Simulation summary

At the r²SCAN molecular dynamics level, one impact of a neutral 14 eV Ar atom on (0001)-oriented graphite (target at 0 K, bombarded at 60° to the normal, line of incidence 1.42 and 1.17 Å from two C atoms in the top surface plane, depth zero at the highest host atom, negative on the vacuum side) (remark: one trajectory, not a mean) shows a nearest-neighbor distance d_NN of the projectile at 45.6 fs of 2.20 Å, a nearest-neighbor distance d_NN of the projectile at 51.2 fs of 2.22 Å, a nearest-neighbor distance d_NN of the projectile at 70.3 fs of 2.58 Å, a nearest-neighbor distance d_NN of the projectile at 89.4 fs of 3.04 Å, a nearest-neighbor distance d_NN of the projectile at 117.9 fs of 3.54 Å and a nearest-neighbor distance d_NN of the projectile at 137 fs of 3.84 Å. According to r²SCAN molecular dynamics, one impact of a neutral 35 eV Ar atom on rearranged form of amorphous SiO2 with F (incident along the normal, aimed at a point 0.1 Å from the middle of the widest gap between the top atoms, on a line that passes 1.84 Å from F 0.5 Å below the top and 1.56 Å from O 1.2 Å below the top, slab at 0 K, depths below the host's highest atom, negative above it) (remark: one trajectory, not a mean; a learned potential made the glass) has a nearest-neighbor distance d_NN of the projectile at 411.3 fs of 3.66 Å. According to r²SCAN molecular dynamics, one impact of a neutral 15 eV He atom on clean (100)-oriented tungsten surface (incidence: normal, impact parameters: 0.46 Å (first-layer W) and 1.80 Å (W, 1.5 Å deep), slab temperature: 0 K, depth origin: topmost host atom, positive downward) (remark: one trajectory, not a mean) has a nearest-neighbor distance d_NN of the projectile at 14.8 fs of 1.89 Å, a nearest-neighbor distance d_NN of the projectile at 17.3 fs of 2.50 Å, a nearest-neighbor distance d_NN of the projectile at 19.9 fs of 2.78 Å, a nearest-neighbor distance d_NN of the projectile at 22.4 fs of 3.16 Å, a nearest-neighbor distance d_NN of the projectile at 27.4 fs of 3.57 Å and a nearest-neighbor distance d_NN of the projectile at 29.8 fs of 3.92 Å. According to r²SCAN molecular dynamics, one impact of a neutral 14.3 eV Xe atom on clean (111)-oriented platinum surface (target at 0 K, bombarded at 45° to the normal, line of incidence 0.94 and 1.90 Å from two Pt atoms in the top surface plane, depth zero at the highest host atom, negative on the vacuum side) (remark: one trajectory, not a mean) has a nearest-neighbor distance d_NN of the projectile at 90.4 fs of 2.17 Å, a nearest-neighbor distance d_NN of the projectile at 101.5 fs of 2.06 Å, a nearest-neighbor distance d_NN of the projectile at 130.6 fs of 2.68 Å, a nearest-neighbor distance d_NN of the projectile at 170.1 fs of 2.88 Å, a nearest-neighbor distance d_NN of the projectile at 228.3 fs of 3.89 Å and a nearest-neighbor distance d_NN of the projectile at 267.2 fs of 4.64 Å. According to r²SCAN molecular dynamics, one impact of a neutral 25 eV He atom on pristine (-111) facet of m-HfO2 (incident along the normal, aimed at a point 0.1 Å from the highest Hf atom, on a line that passes 1.69 Å from O at the top and 0.10 Å from Hf 0.9 Å below the top, slab at 0 K, depths below the host's highest atom, negative above it) (remark: one trajectory, not a mean) has a nearest-neighbor distance d_NN of the projectile at 13.4 fs of 2.19 Å, a nearest-neighbor distance d_NN of the projectile at 15.4 fs of 2.65 Å and a nearest-neighbor distance d_NN of the projectile at 17.3 fs of 3.18 Å. According to r²SCAN molecular dynamics, one impact of a neutral 35 eV Ar atom on clean (110)-oriented molybdenum surface (incidence: normal, impact parameters: 0.87 Å (first-layer Mo) and 0.84 Å (Mo, 2.1 Å deep), slab temperature: 0 K, depth origin: topmost host atom, positive downward) (remark: one trajectory, not a mean) has a nearest-neighbor distance d_NN of the projectile at 1 fs of 4.21 Å, a nearest-neighbor distance d_NN of the projectile at 6 fs of 3.58 Å, a nearest-neighbor distance d_NN of the projectile at 11 fs of 2.95 Å, a nearest-neighbor distance d_NN of the projectile at 16 fs of 2.34 Å, a nearest-neighbor distance d_NN of the projectile at 21.3 fs of 1.77 Å and a nearest-neighbor distance d_NN of the projectile at 26.4 fs of 1.52 Å. According to r²SCAN molecular dynamics, one impact of a neutral 25 eV Ar atom on surface obtained by adding 10.2 Cl atoms per nm² to pristine Si(100) with tilted dimers in p(2×2) order (incident along the normal, on a line that passes 1.55 Å from Cl 0.7 Å below the top and 1.81 Å from Cl 1.9 Å below the top, slab at 0 K, depths below the host's highest atom, negative above it) (remark: one trajectory, not a mean) has a nearest-neighbor distance d_NN of the projectile at 40.9 fs of 1.92 Å, a nearest-neighbor distance d_NN of the projectile at 90.7 fs of 2.53 Å, a nearest-neighbor distance d_NN of the projectile at 196.8 fs of 2.69 Å, a nearest-neighbor distance d_NN of the projectile at 340.8 fs of 2.97 Å and a nearest-neighbor distance d_NN of the projectile at 445.8 fs of 4.10 Å. According to r²SCAN molecular dynamics, one impact of a neutral 15 eV Ar atom on clean (111)-oriented copper surface (normal incidence, aimed 0.1 Å from the center of the widest gap in the top layer, impact parameters 1.36 and 1.47 Å to two top-layer Cu atoms, slab temperature 0 K, depth measured from the topmost host atom (negative above it)) (remark: one trajectory, not a mean) has a nearest-neighbor distance d_NN of the projectile at 1.3 fs of 3.98 Å, a nearest-neighbor distance d_NN of the projectile at 8.9 fs of 3.38 Å, a nearest-neighbor distance d_NN of the projectile at 16.6 fs of 2.80 Å, a nearest-neighbor distance d_NN of the projectile at 24.5 fs of 2.26 Å, a nearest-neighbor distance d_NN of the projectile at 33.3 fs of 1.83 Å and a nearest-neighbor distance d_NN of the projectile at 37.8 fs of 1.74 Å. At the r²SCAN molecular dynamics level, one impact of a neutral 5 eV Cl atom on monolayer of MoS2 (incident along the normal, aimed at a point 0.1 Å from the highest Mo atom, on a line that passes 1.77 Å from S at the top and 1.80 Å from S at the top, slab at 0 K, depths below the host's highest atom, negative above it) (remark: one trajectory, not a mean) shows a nearest-neighbor distance d_NN of the projectile at 1.3 fs of 3.73 Å, a nearest-neighbor distance d_NN of the projectile at 13 fs of 3.19 Å, a nearest-neighbor distance d_NN of the projectile at 24.8 fs of 2.68 Å, a nearest-neighbor distance d_NN of the projectile at 40.9 fs of 2.18 Å, a nearest-neighbor distance d_NN of the projectile at 47.2 fs of 2.08 Å and a nearest-neighbor distance d_NN of the projectile at 75.6 fs of 2.30 Å.